DFT results

Q: What does PBE0-D3(BJ)/SMD//B3LYP-D4 with no outer waters give for the aqueous equilibrium [ReO3(OH)(H2O)] + H3PO4 ⇌ [ReO3(H2PO4)(H2O)2] (ligand, in any protonation state: phosphate) (remark: not checked against measurements, and ωB97M-V/SMD's mean absolute error on binding constants is 9.3 log units)?
A: The log10 of the equilibrium constant at 25 °C is -1.0.

Task: estimate the LAK on r2SCAN geometries result for a Zn atom (bonded to 5 O at 1.97 to 2.26 Å) in amorphous oxide of In and Zn in the atomic ratio 1:5 (defect-free, quenched sample 5) (remark: such values missed their lab check; a learned potential made the glass).
Answer: quadrupole coupling C_Q of ⁶⁷Zn -18.4 MHz

Q: What does r2SCAN give for an O atom (bonded to 2 In and 2 Zn; to 2 In, 1 Ga and 2 Zn without the defect; 3.25 Å from the defect) at interstitial H (charge +1; as a hydroxyl; nearest metals In at 2.5 Å, Zn at 2.5 Å, Zn at 2.8 Å, In at 2.9 Å and In at 3.0 Å) in amorphous In-Ga-Zn oxide (In:Ga:Zn = 3:2:1) (remark: such values missed their lab check; a learned potential made the glass)?
A: The quadrupole coupling C_Q of ¹⁷O is -1.17 MHz and the field-gradient asymmetry η is 0.85.

Q: What does rev-vdW-DF2 give for the band of the antisymmetric W-F stretch of F bonded to W (one mode per cell) at the reacting site before the step O-H* + O-WF5* → (O)2WF4* + HF (earlier: WF6 binds at O-H and loses F as HF) on amorphous InGaZnO4 with 6.9 OH per nm² (1.2 nm² cell) (remark: one small patch, and a learned potential made the glass)?
A: The mean length of the stretching bonds is 1.921 Å.

Task: estimate the ωB97X-D3(BJ) result for the ligand-exchange pathway from TaI<sub>5</sub> + TiCl<sub>4</sub> to TaClI<sub>4</sub> + TiCl<sub>3</sub>I in the gas phase.
Answer: Ta-Cl distance (new bond in the first product) 2.31 Å, Ta-Cl Mayer bond order (new bond in the first product) 1.17, Hirshfeld charge on the Ta in the first product 0.38 e, Ti-I distance (new bond in the second product) 2.50 Å, Ti-I Mayer bond order (new bond in the second product) 1.30 and Hirshfeld charge on the Ti in the second product 0.36 e

Task: estimate the HISS result for Mg on Hf's site next to interstitial H in HfZrO4 (Pc) (net spin 1 μB at charge 0 and 0 μB at charge -1, in a metastable form at charge 0) (remark: one charge is never the lowest (negative U); the host also self-traps holes; such values missed their lab check).
Answer: vertical photoionization energy (hole release from charge 0) 3.06 eV

Q: What does DD-r2SCAN give for the Fe<sub>Ga</sub>–Zn<sub>Ga</sub> pair in GaN (net spin 4 μB at charge 0 and 5 μB at charge -1, in a metastable form at charge 0)?
A: The transition level above valence band (0/-1) is 0.82 eV and the transition level below conduction band (0/-1) is 2.87 eV.

Q: What does DD-r2SCAN give for the Au<sub>Si</sub>–Na<sub>i</sub> pair in Si (net spin 0 μB at charge 0 and 1 μB at charge -1, in a metastable form at charge 0) (remark: the spin is unsure; a lower electronic state was found; such values missed their lab check)?
A: The relaxation energy (charge 0, from the geometry of charge -1) is 0.19 eV, the Huang Rhys factor (charge 0, from the geometry of charge -1) is 11, the effective phonon energy (charge 0, along the 0/-1 configuration coordinate) is 17 meV, the relaxation energy (charge -1, from the geometry of charge 0) is 0.11 eV, the Huang Rhys factor (charge -1, from the geometry of charge 0) is 7.9 and the effective phonon energy (charge -1, along the 0/-1 configuration coordinate) is 14 meV.

Task: estimate the r2SCAN+rVV10 with HSE06 band edges result for interstitial Mg in zinc-blende CdTe (F-43m) (remark: a further charge may be stable; a lower state may be missing).
Answer: highest stable charge 2 e and lowest stable charge 0.00 e

Q: What does RPBE//r2SCAN+rVV10 give for the reaction Al* + F* + Al(CH3)3(g) → Al(CH3)* + AlF(CH3)2(g) at a top Al atom (originally bonded to 6 F) on α-AlF3(01-12) at its sixfold site (1.92 nm² cell) (remark: not checked against measurements)?
A: The reaction energy of the ligand's uptake is 0.00 eV.

Q: What does HSE06 ΔSCF on r2SCAN+rVV10 geometries give for a surface Zn atom (bonded to 4 O; 1.3 Å below the adsorbate-free surface's top heavy atom) beside the adsorbed product of the step OH* + N2H4 → NHNH2* + H2O on hydroxylated (0001) slab of wurtzite ZnO (bridging OH: 5.6 nm⁻²) (coverage 0.92 per nm²) (remark: the slab has an unscreened polarization field; the slab's own field lowers the top's lines by roughly 0.2 eV against the substrate's; the product may have lower forms)?
A: The core-level Zn 2p3/2 binding-energy shift (relative to the substrate's own line) is 0.80 eV.

Task: estimate the r2SCAN on HSE06 geometries result for C on N's site next to O on N's site in wurtzite AlN (P63mc) (charge +1, spin 1/2, about C1 symmetry, nucleus: N with 4 Al at 1.86 to 1.94 Å, 3.08 Å from the atom with the most spin).
Answer: quadrupole coupling eQVzz/h of ¹⁴N 0.41 MHz and net spin on the atom (in its Voronoi cell) 0.055 electrons

Q: What does rev-vdW-DF2 give for the band of the rock of CH3 bonded to N (the 3rd highest in wavenumber of 3 such; one mode per cell) at the reacting site after the step SiMe3* → SiMe2* + Me* (earlier: SiMe3(NMe2) dissociates at its bond to NMe2) on pristine Al(111) slab (1.1 nm² cell) (remark: such values missed their lab check in r2SCAN+rVV10; the product may have lower forms)?
A: The harmonic wavenumber is 1070 cm-1.

Task: estimate the harmonic transition-state theory on rev-vdW-DF2 result for CH<sub>2</sub>NH<sub>2</sub>* → CH<sub>2</sub>NH* + H* on Al/Cu-terminated η2-CuAl(001) (axes b < c < a) (remark: this method missed its lab check on barriers).
Answer: log10 of the forward rate constant in s⁻¹ (200 °C) 3.2, log10 of the forward rate constant in s⁻¹ (300 °C) 5.0, log10 of the forward rate constant in s⁻¹ (400 °C) 6.2 and log10 of the backward rate constant in s⁻¹ (300 °C, per site at unit coverages) 5.4

Task: estimate the r2SCAN+rVV10 result for the band of the symmetric N-H stretch of weakly hydrogen-bonded NH2 bonded to Hf and Si (one mode per cell) at the reacting site after the step N-H* + HfBr4 → N-HfBr3* + HBr on β-Si3N4(0001) with 6.0 NH2 and 6.0 NH per nm² (1.5 nm² cell) (remark: such values missed their lab check in r2SCAN+rVV10; the product may have lower forms).
Answer: harmonic wavenumber 3427 cm-1 and harmonic wavenumber with D in place of H 2479 cm-1

Q: What does rev-vdW-DF2 give for CCO(ads) on Ir(100) (remark: this method missed its lab check)?
A: The formation energy (against CH4(g), H2O(g) and H2(g)) is 2.36 eV.

Q: What does DD-RSH-CAM give for Hf on Al's site in Ga7AlAs8 (F-43m) (an ordered alloy)?
A: The distance from the Hf atom to its nearest neighbour, As (charge +1) is 2.57 Å, the displacement of the Hf atom from the lattice site (charge +1) is 0.08 Å, the distance from the Hf atom to its nearest neighbour, As (charge 0) is 2.58 Å and the displacement of the Hf atom from the lattice site (charge 0) is 0.05 Å.

Task: estimate the rev-vdW-DF2//r2SCAN+rVV10 result for the ligand transfer Cl* + Ga(CH3)3 → CH3* + GaCl(CH3)2, which hands CH3 to a top Hf atom (originally bonded to 4 O and 3 Cl) on Cl-terminated m-HfO<sub>2</sub>(-111) (9.2 Cl nm⁻²) (1.31 nm² cell) (remark: not checked against measurements; a far lower form of the product probably exists; includes the strain of a crowded layer).
Answer: reaction energy (from the separated reactants to the separated products) 0.50 eV, reaction energy (from the separated reactants to the adsorbed products, before desorption) -0.07 eV and desorption energy of the gaseous product 0.57 eV

Q: What does HISS give for Ga vacancy near the pseudomorphic Al<sub>0.25</sub>Ga<sub>0.75</sub>N/GaN(0001) interface (4.2 Å into the Al0.25Ga0.75N from interface 1, the Ga face, (0001), of GaN against Al0.25Ga0.75N, at a site bonded to 4 N, Fermi level at the VBM of GaN, against α-Ga) (remark: one site in one model; a hybrid's energy for a metal is a doubtful reference; not checked against measurements)?
A: The formation energy (charge 0) is 8.12 eV, the formation energy (charge -1) is 9.80 eV, the formation energy (charge -2) is 12.00 eV and the formation energy (charge -3) is 14.67 eV.

Task: estimate the LDA result for Na-doped wurtzite ZnO with 8.33% cation substitution and compensating O vacancies on 4.17% of O sites (stress-free, one quasi-random Zn44Na4O46 cell, single domain) (remark: the same calculation in r2SCAN+rVV10 missed its lab check).
Answer: piezoelectric constant d33 12.9 pm/V, piezoelectric constant d31 -6.5 pm/V, piezoelectric constant d15 -15.5 pm/V and piezoelectric constant d33,f of a clamped film (along c) 6.39 pm/V

Task: estimate the r2SCAN+rVV10 result for an orthorhombic (Pca2_1) Hf<sub>0.5</sub>Zr<sub>0.5</sub>O<sub>2</sub>(001) ferroelectric capacitor with Ta(110) electrodes at zero bias (8 cation planes thick, ordered alloy, bcc Ta strained to fit the film, abrupt single-domain model, polarization counted from cubic fluorite, polarized from bottom to top, with one O moved from the film's outermost layer into the electrode at the top interface, one per 79 Å², neutral cell, planes counted from the interface that the polarization points away from) (remark: not checked against measurements).
Answer: density of states at the Fermi level in cation plane 1 0.14 per eV per cation, density of states at the Fermi level in cation plane 2 0.0091 per eV per cation, density of states at the Fermi level in cation plane 3 0.00057 per eV per cation, density of states at the Fermi level in cation plane 4 5.7e-05 per eV per cation, density of states at the Fermi level in cation plane 5 0.00010 per eV per cation and density of states at the Fermi level in cation plane 6 0.0013 per eV per cation

Task: estimate the ωB97X-D3(BJ) result for gaseous Ti(CH2)Cl3.
Answer: dipole moment 2.14 D

Task: estimate the LC-ωPBE-D3(BJ)/SMD//B3LYP-D4 result for the NH<sub>3</sub>-assisted Si(OH)<sub>2</sub>F-NHSiH<sub>3</sub> + H2O reaction (aqueous Si–N cleavage, silicon nitride cluster model) (3 further explicit waters, etchant at 1 mol/L, an alternative to the lowest path found, associative path) (remark: this method missed its lab check; a structure keeps a stray imaginary mode; ωB97M-V's Si-N barriers are far below those from measured etch rates).
Answer: Gibbs energy barrier at 25 °C (largest rise from the reactants or any minimum reached first) 42.5 kJ/mol

Task: estimate the r2SCAN on rescaled RPBE geometries result for the point defect S<sub>i</sub> in Ni (Fm-3m) (ferromagnetic, most stable site, S next to 6 Ni, S taken from S2 gas) (remark: not checked against measurements; this functional tends to overestimate metals' moments).
Answer: solution energy (without zero-point energy) 1.88 eV and solution energy (with zero-point energy from RPBE) 1.94 eV

Task: estimate the r2SCAN result for the C<sub>Al</sub>–V<sub>O</sub> pair in α-Al<sub>2</sub>O<sub>3</sub> (R-3c) (net spin 0 μB at charge +3 and 1 μB at charge +2, in a metastable form at charge +3) (remark: one charge is never the lowest (negative U); the carrier changes its orbital on the way; such barriers missed their lab check, and real ones can be far lower).
Answer: Marcus capture barrier (electron capture at charge +3) 0.82 eV, classical capture barrier from the configuration-coordinate curves (hole capture at charge +2) 0.01 eV and Marcus capture barrier (hole capture at charge +2) 0.00 eV

Task: estimate the LDA on r2SCAN+rVV10 geometries result for (0001)-oriented wurtzite AlN between shorted (111)-oriented platinum electrodes (8 cation planes thick, fcc Pt strained to fit the film, abrupt single-domain model, with 2/3 N added for each outermost cation at its top interface, polarized toward the top interface) (remark: the same calculation in HSE06 missed its lab check; an electrode reconstructed).
Answer: electron barrier (interface that the polarization points away from) 3.11 eV, electron barrier (interface that the polarization points toward) 2.89 eV, hole barrier (interface that the polarization points away from) 1.20 eV and hole barrier (interface that the polarization points toward) 1.42 eV

Task: estimate the LAK on r2SCAN geometries result for the F-43m BP host with silicon incorporated at 1.56% of the boron lattice positions (6.7×10²⁰ cm⁻³) (periodic array of neutral dopants, at the undoped r2SCAN lattice, no spin-orbit coupling) (remark: not checked against measurements).
Answer: dopant scattering potential for electrons (rms matrix element times cell volume, between states 0.69 Å⁻¹ apart and 0.04 eV from the band edge) 13 eV Å³

Task: estimate the LAK on r2SCAN geometries result for the F-43m SiGe host with selenium incorporated at 3.12% of the germanium lattice positions (7.3×10²⁰ cm⁻³) (ordered alloy, periodic array of neutral dopants, at the undoped r2SCAN lattice, no spin-orbit coupling) (remark: not checked against measurements; its carriers are neither clearly free nor bound).
Answer: theoretical mean energy of the impurity band in the gap (above the valence band edge) 1.02 eV, theoretical bottom of the impurity band in the gap (above the valence band edge) 0.58 eV, theoretical top of the impurity band in the gap (above the valence band edge) 1.19 eV, filling of the impurity band in the gap 95 %, share on Se of the impurity band in the gap 15 % and share on Se's neighbors of the impurity band in the gap 39 %

Q: What does RPBE ΔSCF on r2SCAN+rVV10 geometries give for an O atom (bonded to C, and to 3 Cu of the surface) of intact adsorbed OCH3 on pristine copper (111) substrate (coverage 1.14 per nm²)?
A: The core-level O 1s binding energy (from the Fermi level, calibrated to one measured line) is 530.98 eV.

Task: estimate the optB86b-vdW on r2SCAN geometries result for interstitial Cr (Cr<sub>i</sub>) diffusion in HfB<sub>2</sub> (P6/mmm) (remark: not checked against measurements; may not be converged with the cell's size).
Answer: solution energy at the highest saddle (against bulk Cr) 11.30 eV

Q: What does harmonic transition-state theory on optB88-vdW//rev-vdW-DF2 give for the surface reaction CH<sub>3</sub>CH(CH<sub>2</sub>)NCHCNC(CH<sub>3</sub>)CH<sub>3</sub>_ads → CH<sub>3</sub>CH(CH)NCHCNC(CH<sub>3</sub>)CH<sub>3</sub>_ads + H_ads on CoSi<sub>2</sub>(110), Co/Si termination (remark: the same calculation in rev-vdW-DF2 missed its lab check on barriers)?
A: The log10 of the forward rate constant in s⁻¹ (200 °C) is 8.3, the log10 of the forward rate constant in s⁻¹ (300 °C) is 9.1, the log10 of the forward rate constant in s⁻¹ (400 °C) is 9.8 and the log10 of the backward rate constant in s⁻¹ (300 °C, per site at unit coverages) is 9.7.

Task: estimate the RPBE on rescaled rev-vdW-DF2 geometries result for substitutional Mg at a lattice site 0.8 Å below the stepped Ru(10-15) surface (remark: the same calculation in rev-vdW-DF2 missed its lab check on pure metals).
Answer: substitution energy (Mg taken from solid Mg, Ru returned to solid Ru) -0.73 eV and segregation energy (from the like site 3.9 Å deep, negative if this site is favored) -1.17 eV